{"formula": "tetragonal CaFeIn", "sg": "I4/mmm", "xc": "DFT-r2SCAN", "calculated density [g/cm³]": 5.02, "energy above the lowest-energy combination of other phases [meV atom⁻¹]": 49, "E_coh [eV atom⁻¹]": 3.39, "total density of states (TDOS) at E_F [per eV per atom]": 0.53}
{"formula": "PBr5", "sg": "P4/nmm", "xc": "diffusion Monte Carlo on cohesion (with LDA's fixed nodes)", "DMC atomization energy per atom [eV atom⁻¹]": 2.01}
{"formula": "orthorhombic CrIrSi2", "sg": "Pnma", "xc": "DFT-r2SCAN", "calculated density [g/cm³]": 8.75, "energy above the lowest-energy combination of other phases [meV atom⁻¹]": 153, "E_coh [eV atom⁻¹]": 5.38, "total density of states (TDOS) at E_F [per eV per atom]": 0.25}
{"formula": "trigonal Bi2CaS6Zr", "sg": "P-3m1", "xc": "DFT-r2SCAN", "cell volume per atom [Å³/atom]": 25.8}
{"formula": "triclinic GeO7W2", "sg": "P-1", "xc": "DFT-r2SCAN", "formation enthalpy [eV atom⁻¹]": -2.09}
{"formula": "orthorhombic LaNbS6Sc2", "sg": "Cmcm", "xc": "PET-MAD, harmonic, on a structure that the potential relaxed and DFT didn't", "lowest Γ-point optical phonon frequency from a machine-learned potential (negative if imaginary) [cm-1]": 22, "MLIP highest zone-center phonon frequency without the non-analytical correction [cm-1]": 414, "lowest vibrational wavenumber among modes that double the unit cell (machine-learned force field, negative when imaginary) [cm-1]": 12, "MLIP minimum phonon frequency ω_min (negative if imaginary, otherwise 0) [cm-1]": 0, "MLIP maximum phonon frequency [cm-1]": 414, "average vibrational frequency calculated with a machine-learned force field [cm-1]": 224}
{"formula": "Rh4SnV3O16", "sg": "Pmm2", "xc": "DFT-r2SCAN", "calculated band gap [eV]": 0.00}
{"formula": "HfFe3Ag2As4", "sg": "Pm", "xc": "r2SCAN+rVV10", "calculated density [g/cm³]": 8.67, "energy above the lowest-energy combination of other phases [meV atom⁻¹]": 73, "E_coh [eV atom⁻¹]": 4.25, "total density of states (TDOS) at E_F [per eV per atom]": 0.43}
{"formula": "monoclinic BiF6KTl", "sg": "P21/c", "xc": "DFT-r2SCAN", "calculated density [g/cm³]": 6.17, "energy above the lowest-energy combination of other phases [meV atom⁻¹]": 31, "E_coh [eV atom⁻¹]": 3.67}
{"formula": "triclinic Hf2O5Pd", "sg": "P-1", "xc": "DFT-r2SCAN", "calculated band gap [eV]": 0.00}
{"formula": "BaMoAgP3", "sg": "Pc", "xc": "DFT-r2SCAN", "cell volume per atom [Å³/atom]": 21.3}
{"formula": "monoclinic GeIr2O7", "sg": "C2/c", "xc": "DFT-r2SCAN", "cell volume per atom [Å³/atom]": 10.2}